Computed values

Within r2SCAN's bands with HSE06's correction to the gap (without spin-orbit coupling), potassium barium phosphide (KBaP) [F4̄3m] (temperature: 300, doping: 20) is found to have a calculated energy gap E_g of the underlying band structure (overlap taken as negative) of 1.80 eV.